DFT results

Hg1 S1 Se2 Zn2 (space group I4̄m2) was studied in PBEsol+D3, where its conduction-band effective mass equals 0.07 m_e.
Within DFT-r2SCAN, Cs3Sb (space group P63/mmc) is found to have a conduction-band effective mass of 0.21 m_e.
Within DFT-r2SCAN, Al3 As4 In1 (space group P4̄3m) is found to have a conduction-band effective mass of 4.72 m_e.
Within PBEsol+D3(BJ), N2 Si1 Zn1 (space group R3m) (+0.75% (0001) biaxial strain) is found to have a conduction-band effective mass of 0.21 m_e.
Within DFT-PBEsol, T2-MgAl₂C₂ (space group P3̄m1) is found to have a conduction-band effective mass of 0.35 m_e.
Within DFT-PBEsol, cubic SrF₂ (20 GPa) is found to have a conduction-band effective mass of 0.51 m_e.
c-BN (-1.2% uniaxial strain parallel to [110]) was studied in DFT-PBEsol, where its conduction-band effective mass equals 0.38 m_e.
Cl3 Cs1 Zn1 (space group Pm3̄m) was studied in WC, where its conduction-band effective mass equals 0.20 m_e.
Ruddlesden-Popper Ba2SnO4 (space group I4/mmm) (+0.8% uniaxial strain along [001]) was studied in DFT-PBEsol, where its conduction-band effective mass equals 0.38 m_e.
Within PBEsol+SOC, C2 Si1 Zr1 (space group R3m) (uniaxial [0001] strain of +2.25%, laterally clamped) is found to have a conduction-band effective mass of 0.49 m_e.
Br3 I1 Rb4 (space group Pm3̄m) was studied in DFT-PBEsol, where its conduction-band effective mass equals 0.36 m_e.
Ba1 Mg2 Sb2 (space group P3̄m1) was studied in LDA (VWN), where its conduction-band effective mass equals 0.32 m_e.
Within DFT-PBEsol, HfSiC2 (space group P3m1) (-0.8% biaxial strain in the (0001) plane) is found to have a conduction-band effective mass of 0.36 m_e.
Within DFT-r2SCAN, Li8 O3 Se1 (space group Pm3̄m) is found to have a conduction-band effective mass of 0.57 m_e.
When CdSe (wurtzite, P63mc) at ambient pressure is measured, the electron mass is 0.13 m_e (300 K). Within revPBE, wurtzite CdSe (space group P63mc) (at 3 GPa) is found to have a conduction-band effective mass of 0.07 m_e.
Experimentally, unstrained BP (zincblende, F-43m) has an electron mass of 0.67 m_e (300 K). Within GFN1-xTB (tight binding), cubic BP (-1.2% (001) biaxial strain) is found to have a conduction-band effective mass of 0.52 m_e.
When unstrained SiC (zincblende, F-43m) is measured, the electron mass is 0.31 m_e. 3C-SiC (space group F-43m) (-0.5% biaxial strain in the (001) plane) was studied in DFT-r2SCAN, where its conduction-band effective mass equals 0.29 m_e.
Within AM05, NaCl-type NaH is found to have a conduction-band effective mass of 0.47 m_e.
Within r2SCAN+D4, rock-salt NaF (space group Fm-3m) (-3% uniaxial strain along [110], other dimensions held) is found to have a conduction-band effective mass of 0.57 m_e.
Be1 Li1 Sb1 (space group P4/nmm) was studied in mBJ (remark: doubtful), where its conduction-band effective mass equals 0.63 m_e.
Within DFT (LDA), C1 Ge1 (space group R3̄m) is found to have a conduction-band effective mass of 0.30 m_e.
cubic BAs (space group F-43m) was studied in revPBE, where its conduction-band effective mass equals 0.30 m_e.
Measurements on unstrained InP (F-43m) find an electron mass of 0.08 m_e (300 K). Within DFT (LDA), zinc-blende InP (space group F4̄3m) (-1.5% (001) biaxial strain) is found to have a conduction-band effective mass of 0.04 m_e.
Within GLLB-SC, MgSe (space group Cmc21) is found to have a conduction-band effective mass of 0.24 m_e.